DFT results

## AlNb6Ta [Cmmm]
r2SCAN results
volume: 17.7 A^3/atom

## FeMn3S6 [R-3], (0001) slab
r2SCAN+rVV10 results
vacuum work function: 4.75 eV

## Sr3ZrSn12O16 [P1]
r2SCAN results
net magnetization: 0.00 μ_B/atom

## ZrTiMo [Imma], (100) surface
r2SCAN results
vacuum work function: 3.64 eV

## V-phase Ni4Ti4Si7, (501) slab, NM calculation
r2SCAN results
specific surface energy: 2.02 J m⁻²

## NiScSi3 [Cmmm]
r2SCAN+rVV10 results
theoretical Eg: 0.00 eV

## Na4OBr2 [I4/mmm], neutral Br-site vacancy (V(Br))
r2SCAN results
total magnetic moment change ΔM upon vacancy formation: 1 μB

## Cr3C [Pnma]
PBEsol results
mass per unit volume: 7.40 g/cm^3
decomposition energy ΔEd (compound minus competing phases): 11 meV atom⁻¹
density of states at the Fermi energy: 0.74 per eV per atom

## ReC4O4Cl [P21/c]
r2SCAN+rVV10 results
net magnetization: 0.00 μ_B/atom

## eta-Fe2C
r2SCAN results
modulus of rigidity: 107 GPa
E: 279 GPa

## MnPt2Cu5 [Pbam]
r2SCAN results
mass per unit volume: 12.31 g/cm^3
decomposition energy ΔEd (compound minus competing phases): 22 meV atom⁻¹
E_coh: 4.51 eV per atom
density of states at the Fermi energy: 0.27 per eV per atom

## InSc2Te4 [Cmcm]
r2SCAN+rVV10 results
bulk modulus B0: 48 GPa

## TaSc4N5 [I4/m]
r2SCAN results
modulus of rigidity: 186 GPa
E: 444 GPa

## hexagonal NbSi2, (10-12) slab
r2SCAN results
specific surface energy: 2.25 J m⁻²

## Ni7Cr3 [C2/m], (20-1) slab
r2SCAN results
specific surface energy: 2.56 J m⁻²

## Lu2MgS4 [Fd-3m]
r2SCAN results
lowest E_f (antisite pair): 1.08 eV